[HSE06] LaNiBi (space group F-43m): wavenumber of the lowest-lying optical phonon at the Brillouin zone centre (negative if imaginary) = 115.2 cm^-1
[PBEsol] P-Ti₃AlC, +1.5% uniaxial deformation along [110] (remark: without LO-TO splitting): highest-frequency Γ mode without LO–TO splitting = 713 cm^-1
[r²SCAN-L] Ge2PtSe6 (space group C2/m) (remark: doubtful: it includes the strain energy of another functional's geometry): E_form = -0.3 eV atom⁻¹
[LDA] tetragonal MgSnO₂ (space group No. 107), +0.5% (100) biaxial strain (remark: without LO-TO splitting): highest-frequency Γ mode without LO–TO splitting = 593 cm^-1
[rVV10] V2S3Te (space group P3m1), on the lattice of Ge2S3Te: wavenumber of the lowest-lying optical phonon at the Brillouin zone centre (negative if imaginary) = -129.5 cm^-1
[r2SCAN] trigonal Al₆N₃PAs₂ (space group No. 157): average volume per atom = 16 Å³/atom
[PBE0] cubic Sr₂GaPO₆ (space group No. 225): calculated band-gap energy = 3.6 eV
[optB88-vdW] rhombohedral tin monotelluride (space group No. 166), -0.75% (0001) biaxial strain (remark: without LO-TO splitting): highest-frequency Γ mode without LO–TO splitting = 161 cm^-1